Computed values

Cr2CoC (Pnma) by PBE -> density ρ 7.69 g cm⁻³, energy of cohesion 5.33 eV per atom, total DOS at the Fermi energy 0.96 per eV per atom
AgLaO2 (R-3m, No. 166) by r²SCAN -> density ρ 5.95 g cm⁻³, signed distance to the hull of all other phases (positive above) 23 meV per atom, energy of cohesion 5.49 eV per atom
Cs2HfCl6 (Fm-3m, No. 225) by r2SCAN+rVV10 -> density ρ 4.00 g cm⁻³, signed distance to the hull of all other phases (positive above) -76 meV per atom, energy of cohesion 4.20 eV per atom; vs lab value: density 3.9 g/cm³ (single crystal)
Ti2CO (P4/mmm, No. 123), non-spin-polarized by PBE -> density ρ 5.16 g cm⁻³, energy of cohesion 7.06 eV per atom, total DOS at the Fermi energy 0.45 per eV per atom
CoH (P63/mmc) by PBE -> density ρ 7.82 g cm⁻³, signed distance to the hull of all other phases (positive above) 50 meV per atom, energy of cohesion 3.60 eV per atom, total DOS at the Fermi energy 0.82 per eV per atom
PON (C2) by PBE -> density ρ 1.79 g cm⁻³, signed distance to the hull of all other phases (positive above) 84 meV per atom, energy of cohesion 4.97 eV per atom
CoCrBr4 (P2_12_12, No. 18) by r2SCAN+U+rVV10 -> density ρ 4.73 g cm⁻³, signed distance to the hull of all other phases (positive above) 60 meV per atom
GaCrS3 (Fddd, No. 70) by PBE -> density ρ 3.82 g cm⁻³, signed distance to the hull of all other phases (positive above) 54 meV per atom, energy of cohesion 3.84 eV per atom
CaMnGe (P-62m) by r²SCAN -> density ρ 4.42 g cm⁻³, signed distance to the hull of all other phases (positive above) 101 meV per atom, energy of cohesion 3.58 eV per atom, total DOS at the Fermi energy 0.07 per eV per atom
CsHgBi (P3_121, No. 152) by PBE -> density ρ 5.85 g cm⁻³, signed distance to the hull of all other phases (positive above) 41 meV per atom, energy of cohesion 1.40 eV per atom
B2 CsCl by r2SCAN+rVV10 -> density ρ 4.10 g cm⁻³, energy of cohesion 3.39 eV per atom; vs lab value: density 4 g/cm³, cohesive energy 151.3 kcal/mol
Zr5SnSb3 (Cmcm, No. 63) by r2SCAN+rVV10 -> density ρ 7.87 g cm⁻³, signed distance to the hull of all other phases (positive above) -1 meV per atom, energy of cohesion 5.43 eV per atom, total DOS at the Fermi energy 0.59 per eV per atom